Computed values

At the r2SCAN+U level, triclinic Mn3Cu2F10 (#2) shows a density of 4.26 g/cm^3 and an energy relative to competing phases of 18 meV per atom.
At the HSE06 level, CsPbBi (Pc) shows a calculated direct band gap of 1.07 eV.
According to r2SCAN+U+rVV10, monoclinic WMnBr4 (#5) has a mean atomic volume of 29.4 Å3/atom.
At the PBE level, orthorhombic ZnCdNa2Sb2 (#31) shows a mean atomic volume of 26.1 Å3/atom.
At the PBE level, tetragonal ReCs2OF4 (#123) shows a mean atomic volume of 22.7 Å3/atom.
According to PBE, CuP2O6 (I4122) has an energy relative to competing phases of -22 meV per atom.
At the r2SCAN+rVV10 level, rhombohedral BiTl3Se3 (#160) shows a total magnetic moment per atom of 0.00 μB per atom.
According to r2SCAN, TaNbCo (Fmmm) has a shear modulus G of 73 GPa and a Young's modulus E of 197 GPa.
According to r2SCAN, LiOsSi (P4/nmm) has an enthalpy of formation of -0.19 eV atom⁻¹.
At the PBEsol level, cubic Bi4Pd3Sm3 (#220) (compare: mixture) (remark: 4f levels left out) shows an electronic band gap from the PBE functional revised for solids (PBEsol) of 0.00 eV.
According to G₀W₀@r2SCAN, MgTeO3 (R-3) (start: r²SCAN) has a min. E_g^dir (G0W0, r2SCAN start) of 6.10 eV and an offset of the smallest direct gap above the band gap in G0W0 starting from r2SCAN of 0.39 eV.
According to r2SCANh, orthorhombic BeHF (#33) has a mean atomic volume of 10.2 Å3/atom.
At the r2SCAN level, orthorhombic PbGaPdBa5 (#69) shows a mean atomic volume of 40.0 Å3/atom.
According to r2SCAN, monoclinic Y2TeI4 (#12) has a calculated direct band gap of 1.83 eV.
According to r2SCAN, Mn6Pt9Zn2Ga2 (P4mm) has a calculated energy gap of 0.00 eV.
According to r2SCAN+U, FeF3 (Pm-3m) has a total magnetic moment per atom of 0.00 μB per atom.